Simulation summary

| compound | space group | case | method | remark | result | experiment |
|---|---|---|---|---|---|---|
| Ca3Mo2Si3O12 | Ia-3d | T/K = 600 | r2SCAN+U | - | κ_lat 3.5 W m-1 K-1; lattice contribution to thermal conductivity in the isotopically pure limit 3.5 W m-1 K-1; κph with boundary scattering for 100 nm grains 3.0 W m-1 K-1; lattice thermal diffusivity αL 1.1 mm²/s; isochoric heat capacity per unit volume 3.19 MJ/(m³ K); specific-heat-weighted anharmonic phonon linewidth in percent of frequency 2.4 | - |
| rubidium metavanadate | Pbcm | T/K = 300 | DFT-r2SCAN | - | κ_lat 1.5 W m-1 K-1; lattice contribution to thermal conductivity in the isotopically pure limit 1.5 W m-1 K-1; κph with boundary scattering for 100 nm grains 1.4 W m-1 K-1; lattice thermal diffusivity αL 0.80 mm²/s; specific-heat-weighted anharmonic phonon linewidth in percent of frequency 5.0 | - |
| ThB2O5 | C2/c | T/K = 300 | DFT-r2SCAN | - | κ_lat 2.8 W m-1 K-1; lattice contribution to thermal conductivity in the isotopically pure limit 2.8 W m-1 K-1; κph with boundary scattering for 100 nm grains 2.3 W m-1 K-1; lattice thermal diffusivity αL 1.3 mm²/s; specific-heat-weighted anharmonic phonon linewidth in percent of frequency 3.3 | - |
| K3Y(BO3)2 | Pnnm | at 300 K | DFT-r2SCAN | - | lattice thermal conductivity along the a axis 0.97 W m-1 K-1; LTC along the c-axis 1.3 W m-1 K-1 | - |
| Sc2(HPO3)3 | P63/m | at 300 K | DFT-r2SCAN | - | κ_lat 2.4 W m-1 K-1; lattice contribution to thermal conductivity in the isotopically pure limit 2.4 W m-1 K-1; κph with boundary scattering for 100 nm grains 1.9 W m-1 K-1; lattice thermal diffusivity αL 1.4 mm²/s; specific-heat-weighted anharmonic phonon linewidth in percent of frequency 2.7 | - |
| Y3VO5(OH)3 | P21/m | T/K = 300 | r2SCAN+U | - | lattice thermal conductivity along the a axis 4.7 W m-1 K-1; LTC along the b-axis 2.9 W m-1 K-1; LTC along the c-axis 4.2 W m-1 K-1 | - |
| Ca2ThSi8O20 | I422 | T/K = 300 | DFT-r2SCAN | - | κ_lat 1.6 W m-1 K-1; lattice contribution to thermal conductivity in the isotopically pure limit 1.6 W m-1 K-1; κph with boundary scattering for 100 nm grains 1.6 W m-1 K-1; lattice thermal diffusivity αL 0.83 mm²/s; specific-heat-weighted anharmonic phonon linewidth in percent of frequency 3.6 | - |
| tetragonal yttrium dicarbide | I4/mmm | T/K = 600 | DFT-r2SCAN | metallic, and in good metals electrons carry most of the heat; by r2SCAN, their part is 51 W/(m K) at 300 K; the lattice part leaves out scattering by electrons, so may be too high | κ_lat 15 W m-1 K-1; lattice contribution to thermal conductivity in the isotopically pure limit 15 W m-1 K-1; κph with boundary scattering for 100 nm grains 11 W m-1 K-1; lattice thermal diffusivity αL 5.7 mm²/s; specific-heat-weighted anharmonic phonon linewidth in percent of frequency 1.9 | - |
| Ga2P3O9F3 | P63/m | T/K = 300 | DFT-r2SCAN | - | κ_lat 2.0 W m-1 K-1; lattice contribution to thermal conductivity in the isotopically pure limit 2.0 W m-1 K-1; κph with boundary scattering for 100 nm grains 1.7 W m-1 K-1; lattice thermal diffusivity αL 0.93 mm²/s; specific-heat-weighted anharmonic phonon linewidth in percent of frequency 2.8 | - |
| CaAgVO4 | Pnma | at 300 K | DFT-r2SCAN | - | κ_lat 1.9 W m-1 K-1; lattice contribution to thermal conductivity in the isotopically pure limit 2.0 W m-1 K-1; κph with boundary scattering for 100 nm grains 1.8 W m-1 K-1; lattice thermal diffusivity αL 0.83 mm²/s; specific-heat-weighted anharmonic phonon linewidth in percent of frequency 5.1 | - |
| lithium nitrate | R-3c | T/K = 300 | DFT-r2SCAN | - | κ_lat 3.0 W m-1 K-1; lattice contribution to thermal conductivity in the isotopically pure limit 3.0 W m-1 K-1; κph with boundary scattering for 100 nm grains 2.8 W m-1 K-1; lattice thermal diffusivity αL 1.1 mm²/s; specific-heat-weighted anharmonic phonon linewidth in percent of frequency 4.0 | thermal conductivity = 1.35 W/(m K) |
| alpha-gallium phosphate | - | T/K = 600 | DFT-r2SCAN | - | lattice thermal conductivity along the a axis 2.1 W m-1 K-1; LTC along the b-axis 2.1 W m-1 K-1; LTC along the c-axis 3.7 W m-1 K-1 | - |